First-principles data

the gas-phase dissociation POBr3⁻ → POBr2⁻ + Br by ωB97M-V//ωB97X-D3(BJ) (remark: not checked against measurements) -> ΔE of dissociation at 0 K 1.18 eV
loss of Cl⁺ from gas-phase WF$_{2}$Cl$_{2}$⁺ leaving neutral WF$_{2}$Cl by ωB97M-V//ωB97X-D3(BJ) (remark: not checked against measurements) -> ΔE of dissociation at 0 K 8.41 eV
loss of Br⁺ from gas-phase VBr$_{3}$⁺ leaving neutral VBr$_{2}$ by ωB97M-V//ωB97X-D3(BJ) (remark: not checked against measurements; unsure, as CCSD(T) disagrees) -> ΔE of dissociation at 0 K 5.15 eV
the gas-phase dissociation RuCpCl⁺ → RuCl + Cp⁺ by ωB97M-V//ωB97X-D3(BJ) (remark: not checked against measurements; unsure, as CCSD(T) disagrees) -> ΔE of dissociation at 0 K 4.76 eV
gas-phase dissociation AlMe(NEtMe)⁺ → Al(NEtMe)⁺ + CH3 by ωB97M-V//ωB97X-D3(BJ) (remark: not checked against measurements) -> ΔE of dissociation at 0 K 3.43 eV
the gas-phase dissociation Co(SiCl3)(CO)2⁺ → Co(SiCl3)(CO) + CO⁺ by ωB97M-V//ωB97X-D3(BJ) (remark: not checked against measurements) -> ΔE of dissociation at 0 K 7.82 eV
the gas-phase dissociation SnCl2(NMe2)2⁺ → SnCl(NMe2)2 + Cl⁺ by ωB97M-V//ωB97X-D3(BJ) (remark: not checked against measurements) -> ΔE of dissociation at 0 K 8.88 eV
gas-phase dissociation Zn(NMe2)⁺ → Zn + NMe2⁺ by ωB97M-V//ωB97X-D3(BJ) (remark: not checked against measurements; a ground state's spin is unsure; the ion is taken intact, though it has a lower isomer) -> ΔE of dissociation at 0 K 1.88 eV
gas-phase dissociation GaCl2(Me-amd)⁺ → GaCl2⁺ + Me-amd, Me-amd: N,N'-dimethylacetamidinato by ωB97M-V//ωB97X-D3(BJ) (remark: not checked against measurements) -> ΔE of dissociation at 0 K 4.01 eV
breakup of the free negative ion AlH$_{2}$(OSiH$_{3}$)⁻ into AlH(OSiH$_{3}$) and H⁻ fragments by ωB97M-V//ωB97X-D3(BJ) (remark: not checked against measurements) -> ΔE of dissociation at 0 K 3.11 eV
gas-phase dissociation Ir(NH3)⁻ (in loosely held pieces) → Ir⁻ + NH3 by ωB97M-V//ωB97X-D3(BJ) (remark: not checked against measurements) -> ΔE of dissociation at 0 K 0.29 eV
the gas-phase dissociation Si(NMe2)3(OEt)⁺ → Si(NMe2)3⁺ + OEt by ωB97M-V//ωB97X-D3(BJ) (remark: not checked against measurements; a structure keeps a stray imaginary mode) -> ΔE of dissociation at 0 K 2.75 eV
breakup of the free negative ion MnO$_{3}$⁻ into MnO$_{2}$ and O⁻ fragments by ωB97M-V//ωB97X-D3(BJ) (remark: not checked against measurements; unsure, as CCSD(T) disagrees; the double hybrid and the other functionals disagree) -> ΔE of dissociation at 0 K 5.81 eV
GeH$_{2}$ + C$_{2}$H$_{4}$⁺ product channel in the gas-phase dissociation of GeH$_{2}$(C$_{2}$H$_{4}$)⁺ by ωB97M-V//ωB97X-D3(BJ) (remark: not checked against measurements) -> ΔE of dissociation at 0 K 3.10 eV
the gas-phase dissociation GaCl2(Me-amd)⁺ → GaCl2 + Me-amd⁺ (rearranged), Me-amd: N,N'-dimethylacetamidinato by ωB97M-V//ωB97X-D3(BJ) (remark: not checked against measurements) -> ΔE of dissociation at 0 K 4.06 eV
breakup of the free negative ion IrOF$_{4}$⁻ into IrF$_{4}$ and O⁻ fragments by ωB97M-V//ωB97X-D3(BJ) (remark: not checked against measurements; unsure, as CCSD(T) disagrees) -> ΔE of dissociation at 0 K 5.61 eV
dissociation of MoFCl$_{5}$⁻ into MoFCl$_{4}$⁻ and Cl in the gas phase by ωB97M-V//ωB97X-D3(BJ) (remark: not checked against measurements; far from the other functionals) -> ΔE of dissociation at 0 K 1.91 eV
the gas-phase dissociation CuCp(py)⁻ → CuCp⁻ + pyridine, py: pyridine by ωB97M-V//ωB97X-D3(BJ) (remark: not checked against measurements; a structure keeps a stray imaginary mode) -> ΔE of dissociation at 0 K 1.31 eV
gas-phase dissociation SiHMe2Cl⁻ → SiMe2Cl + H⁻ by ωB97M-V//ωB97X-D3(BJ) (remark: not checked against measurements; the ion is at best metastable) -> ΔE of dissociation at 0 K 2.46 eV
gas-phase dissociation WF6(SMe2)⁺ (in loosely held pieces) → WF5(SMe2)⁺ + F by ωB97M-V//ωB97X-D3(BJ) (remark: not checked against measurements) -> ΔE of dissociation at 0 K 3.35 eV
gas-phase dissociation As(CF3)2⁺ (rearranged) → As(CF3) + CF3⁺ by ωB97M-V//ωB97X-D3(BJ) (remark: not checked against measurements) -> ΔE of dissociation at 0 K 2.51 eV
gas-phase dissociation RhMeF⁺ → RhMe + F⁺ by ωB97M-V//ωB97X-D3(BJ) (remark: not checked against measurements; a ground state's spin is unsure) -> ΔE of dissociation at 0 K 12.37 eV
C6H6⁺ formation by elimination of neutral Mo(CO)3 from gas-phase Mo(C6H6)(CO)3⁺ by ωB97M-V//ωB97X-D3(BJ) (remark: not checked against measurements) -> ΔE of dissociation at 0 K 4.77 eV
SnCl$_{3}$⁺ formation via neutral loss of SiH$_{3}$O from SnCl$_{3}$(OSiH$_{3}$)⁺ in the gas phase by ωB97M-V//ωB97X-D3(BJ) (remark: not checked against measurements; the ion is at best metastable) -> ΔE of dissociation at 0 K 1.92 eV
SiH$_{2}$ + SiH⁺ product channel in the gas-phase dissociation of Si$_{2}$H$_{3}$⁺, parent molecule: disilenyl radical by ωB97M-V//ωB97X-D3(BJ) (remark: not checked against measurements) -> ΔE of dissociation at 0 K 2.74 eV
gas-phase dissociation ZrCp2⁺ → ZrCp⁺ + Cp by ωB97M-V//ωB97X-D3(BJ) (remark: not checked against measurements) -> ΔE of dissociation at 0 K 5.07 eV
fragmentation of gaseous SiOI⁺ to SiI⁺ and a neutral O atom by ωB97M-V//ωB97X-D3(BJ) (remark: not checked against measurements) -> ΔE of dissociation at 0 K 3.99 eV
the gas-phase dissociation SiCl(OH)⁻ → Si(OH) + Cl⁻ by ωB97M-V//ωB97X-D3(BJ) (remark: not checked against measurements) -> ΔE of dissociation at 0 K 1.48 eV
gas-phase dissociation i-C3F7⁺ → CF3CCF3⁺ (rearranged) + F, parent molecule: heptafluoroisopropyl radical by ωB97M-V//ωB97X-D3(BJ) (remark: not checked against measurements) -> ΔE of dissociation at 0 K 3.21 eV
the gas-phase dissociation Au(C2H4)⁺ → Au⁺ + C2H4 by ωB97M-V//ωB97X-D3(BJ) (remark: not checked against measurements) -> ΔE of dissociation at 0 K 2.70 eV
reaction NO⁺(g) → N(g) + O⁺(g) by ωB97M-V//ωB97X-D3(BJ) (remark: not checked against measurements; unsure, as CCSD(T) disagrees) -> ΔE of dissociation at 0 K 11.00 eV
the gas-phase dissociation Co(O)H2⁺ (rearranged) → Co(O)H⁺ (rearranged) + H by ωB97M-V//ωB97X-D3(BJ) (remark: not checked against measurements; unsure, as CCSD(T) disagrees; the double hybrid and the other functionals disagree) -> ΔE of dissociation at 0 K 3.71 eV